## rhombohedral Rb4CdP2 (R-3m)
r2SCAN results
unit-cell edge length a: 5.960 Å
unit-cell edge length c: 27.77 Å

## CaIrP (P213), Au substituting for Ir, 1 in 8
PBEsol results
density of electronic states g(E) within roughly 0.4 eV on either side of the Fermi level: 0.315 states/eV per atom

## triclinic In3Al3PAs5 (P1), N_P, 1/4 substitution
HSE06 results
calculated largest energy gap near the Fermi level: 1.012 eV
calculated energy separation between the highest filled and lowest empty states: 1.012 eV

## hexagonal SrCuGe (11-20) surface (P63/mmc), slab thickness = 8.3 Å
LDA results
density of electronic states g(E) within roughly 0.2 eV on either side of the Fermi level: 0.902 states/eV per atom

## orthorhombic Ag2Au6Sn (Imm2)
r2SCAN results
mean nearest-neighbour (NN) distance of silver for a coordination number of 12: 2.948 Å

## Hf2CSi (P63/mmc), (11-20) surface, 8.1 Å film
PBEsol results
remark: doubtful
density of electronic states g(E) within roughly 0.2 eV on either side of the Fermi level: 0.562 states/eV per atom

## HfNiGa (P-62m)
LDA results
density of electronic states g(E) within roughly 0.4 eV on either side of the Fermi level: 0.419 states/eV per atom

## monoclinic Sr3Pd2Sn3 (010) surface (C2/m), slab thickness = 4.7 Å
HSE12s results
calculated bandgap: 0.0 eV

## cubic Nb3Sn, Be_Sn, 1/8 substitution
LDA results
remark: doubtful: it includes the strain energy of another functional's geometry
substitution energy: 1.7 eV

## orthorhombic Ni2Pt2Al5Si3 (Fmm2)
LDA results
remark: doubtful: it includes the strain energy of another functional's geometry
E_f: -0.7 eV/atom

## orthorhombic GaAl2As3 (100) surface (Pmn21), slab thickness = 4.0 Å
HSE06 results
conduction band minimum below the vacuum level: 3.5 eV

## PbMn2I6 (C2/m), neutral Pb-on-I antisite (next to 1 Mn and 2 Pb), 36-atom cell, from the pure elements
r2SCAN+D3(BJ) results
defect formation enthalpy ΔHf: 3.2 eV

## BiVO4 (Pnna)
DD-r2SCANH results
calculated largest energy gap near the Fermi level: 3.634 eV
calculated energy separation between the highest filled and lowest empty states: 3.634 eV

## orthorhombic ScCoP (010) surface (Pnma), slab thickness = 3.7 Å
r2SCAN+rVV10 results
remark: doubtful: the gap is so narrow that the bands may be crossed or inverted
calculated bandgap: 0.1 eV

## monoclinic Ca2Bi3 (C2/m)
r2SCAN+SOC results
density of electronic states g(E) within roughly 0.2 eV on either side of the Fermi level: 0.437 states/eV per atom

## rhombohedral Ga3Al4P6As (R3m), Pb_Ga (next to 4 P), 1/9 substitution
rSCAN results
remark: doubtful
net spin magnetic moment per cell: 0.250 μB
maximum spin magnetic moment on a single atom: 0.027 μB